Calculated properties

| Crystal | Space group | System | Functional | Remark | Result |
|---|---|---|---|---|---|
| CdHg$_3$Se$_3$Te | R3m, rhombohedral | bismuth atom occupying a mercury lattice site (Bi$_\text{Hg}$), 1 out of 12 | BEEF-vdW | - | theoretical ε(lowest unoccupied) − ε(highest occupied) 0.000 eV |
| CuInAl$_4$O$_8$ | F$\bar{4}$3m, cubic | neutral antisite aluminum on the indium sublattice (Al$_\text{In}$), periodic cell with 56 atoms | HSE06 | - | theoretical ε(lowest unoccupied) − ε(highest occupied) 1.595 eV |
| Ba$_7$Sr$_4$Ca | P$\bar{3}$m1, trigonal | - | r²SCAN | - | theoretical ε(lowest unoccupied) − ε(highest occupied) 0.000 eV |
| shandite Ni$_3$Pb$_2$S$_2$ | - | zinc atom occupying a nickel lattice site (Zn$_\text{Ni}$), 1 out of 12 | AM05 | - | theoretical ε(lowest unoccupied) − ε(highest occupied) 0.000 eV |
| Sn$_4$SiGe$_3$ | Pm, monoclinic | neutral tin vacancy defect (v$_\text{Sn}$) (site 8 of 8), periodic cell with 32 atoms | AM05 | - | theoretical ε(lowest unoccupied) − ε(highest occupied) 0.000 eV |
| juangodoyite Na2CuC2O6 | P21/c | - | HSE12s | - | theoretical ε(lowest unoccupied) − ε(highest occupied) 5.132 eV; largest on-site spin moment 0.811 μB |
| In$_7$P$_4$As$_2$Sb | Cm, monoclinic | neutral indium vacancy defect (v$_\text{In}$) (site 6 of 7), periodic cell with 42 atoms | SCAN+rVV10 | - | theoretical ε(lowest unoccupied) − ε(highest occupied) 0.000 eV |
| La$_4$Zn$_3$Bi$_8$ | Fmm2, orthorhombic | neutral oxygen in an interstitial position (O$_\text{i}$), periodic cell with 30 atoms | HSE06 | - | theoretical ε(lowest unoccupied) − ε(highest occupied) 0.000 eV |
| Au$_2$ZnAt$_4$ | P$\bar{4}$2m, tetragonal | - | PBEsol | - | theoretical ε(lowest unoccupied) − ε(highest occupied) 0.069 eV |
| tetradymite-type Sb$_2$SeTe$_2$ | R$\bar{3}$m, rhombohedral | manganese atom occupying an antimony lattice site (Mn$_\text{Sb}$), 1 out of 14 | optB88-vdW | - | theoretical ε(lowest unoccupied) − ε(highest occupied) 0.000 eV |
| Ga$_6$PAs$_2$Sb$_3$ | P3m1, trigonal | neutral hydrogen in an interstitial position (H$_\text{i}$), periodic cell with 36 atoms | HISS | - | theoretical ε(lowest unoccupied) − ε(highest occupied) 0.000 eV |
| Cd$_2$Sn$_2$AsSb$_3$ | C2, monoclinic | neutral antisite cadmium on the arsenic sublattice (Cd$_\text{As}$), periodic cell with 32 atoms | HSE06 | - | theoretical ε(lowest unoccupied) − ε(highest occupied) 0.000 eV |
| GeAs$_2$Te$_4$ | R$\bar{3}$m, rhombohedral | gold atom occupying a germanium lattice site (Au$_\text{Ge}$), 1 out of 4 | LDA | - | theoretical ε(lowest unoccupied) − ε(highest occupied) 0.000 eV |
| Sc5In3N8 | P4mm | - | WC | - | theoretical ε(lowest unoccupied) − ε(highest occupied) 0.097 eV |
| Hg$_4$SSe$_3$ | Pmm2, orthorhombic | phosphorus atom occupying a selenium lattice site (P$_\text{Se}$) (site 1 of 2), 1 out of 12 | TM | - | theoretical ε(lowest unoccupied) − ε(highest occupied) 0.000 eV |
| Ag$_3$PSe$_4$ | Pmn2$_1$, orthorhombic | iron atom occupying a phosphorus lattice site (Fe$_\text{P}$), 1 out of 4 | PBEsol | - | theoretical ε(lowest unoccupied) − ε(highest occupied) 0.000 eV |
| In$_2$Ga$_3$P$_4$Sb | Cm, monoclinic | carbon atom occupying a phosphorus lattice site (C$_\text{P}$) (site 4 of 4), 1 out of 12 | r²SCAN | - | theoretical ε(lowest unoccupied) − ε(highest occupied) 0.000 eV |
| laurite (RuS$_2$) | - | chlorine atom occupying a sulfur lattice site (Cl$_\text{S}$), 1 out of 16 | PBEsol | doubtful: the moment doesn't fit the electron count, so bands are partly filled on this k-mesh | theoretical ε(lowest unoccupied) − ε(highest occupied) 0.000 eV |
| chalcopyrite ZnSnP$_2$ | - | niobium atom occupying a tin lattice site (Nb$_\text{Sn}$), 1 out of 8 | HSE06 | - | theoretical ε(lowest unoccupied) − ε(highest occupied) 0.660 eV; total spin moment m$_s$ of the cell 1 μB; largest on-site spin moment 0.668 μB |
| In$_5$Ga$_3$As$_8$ | R3, rhombohedral | mercury atom occupying a gallium lattice site (Hg$_\text{Ga}$), 1 out of 6 | HSE06 | - | theoretical ε(lowest unoccupied) − ε(highest occupied) 0.000 eV |
| CuTa$_2$O$_6$ | Imm2, orthorhombic | niobium atom occupying a tantalum lattice site (Nb$_\text{Ta}$), 1 out of 8 | r2SCAN+rVV10 | - | theoretical ε(lowest unoccupied) − ε(highest occupied) 1.155 eV |
| tetragonal PtS | - | rhenium atom occupying a platinum lattice site (Re$_\text{Pt}$), 1 out of 16 | vdW-DF-cx | doubtful: the cell's symmetry or starting geometry may have kept it from a lower structure | theoretical ε(lowest unoccupied) − ε(highest occupied) 0.000 eV |
| AuCoO$_2$ | P6$_3$/mmc, hexagonal | nickel atom occupying a cobalt lattice site (Ni$_\text{Co}$), 1 out of 8 | HSE06 | - | theoretical ε(lowest unoccupied) − ε(highest occupied) 0.000 eV; total spin moment m$_s$ of the cell 1 μB; largest on-site spin moment 1.594 μB |
| In$_3$P$_2$Sb | Cm, monoclinic | cadmium atom occupying an indium lattice site (Cd$_\text{In}$) (site 6 of 6), 1 out of 18 | HSE06 | - | theoretical ε(lowest unoccupied) − ε(highest occupied) 0.000 eV |